First-principles data

r2SCAN gives tetragonal Ta2NbMo5 [I4/mmm, tetragonal] an electrons per atom (filled shells, Ta 5d) of 3.9, a band centre from the Fermi level (filled shells, Ta 5d) of -2.27 eV, an electrons per atom (filled shells, Nb 4d) of 4.2, a band centre from the Fermi level (filled shells, Nb 4d) of -2.28 eV, an electrons per atom (filled shells, Mo 4d) of 5.2 and a band centre from the Fermi level (filled shells, Mo 4d) of -2.28 eV. r2SCAN gives orthorhombic HfNb5Mo6 [Immm, orthorhombic] a permittivity at 633 nm (ε1) of -3.0 and a permittivity at 633 nm (ε2) of 20. r2SCAN predicts that TiPd6Au5 [Cmmm] has a width of hyperbolic range of 0.00 eV and a mean interband ε2 from 800 to 2500 nm of 45. r2SCAN predicts that tetragonal CaBeAsF [P4/nmm, tetragonal] has a field gradient Vzz (F) of 1.42 ×10²¹ V/m² and a field gradient's asymmetry (F) of 0.00. r2SCAN gives orthorhombic Y4CuGe8 [Pmm2, orthorhombic] a bulk modulus of 83 GPa. r2SCAN predicts that hexagonal BaSrGa2Ge2 [P63/mmc, hexagonal] has a unscreened plasma energy of free electrons of 3.17 eV, a least unscreened plasma energy over polarisations of 3.08 eV, a lowest plasmon of 11.70 eV, a sunlight absorbed by an opaque piece of 57 %, a daylight through a 10 nm film of 27 % and a width of hyperbolic range of 0.00 eV. r2SCAN shifted to the HSE06 gap predicts that monoclinic CsGdP4O12 [P21/c, monoclinic] has an onset of direct absorption at 1 per μm of 7.58 eV, a theoretical onset above band gap of 0.01 eV, an onset of direct absorption at 10 per μm of 9.42 eV, a direct absorption at 589 nm of 0.00 per μm and an efficiency of an ideal solar cell 0.5 μm thick by direct absorption of 0.0 %. r2SCAN gives cubic Er6Zn23 [Fm-3m, cubic] a bulk modulus of 89 GPa.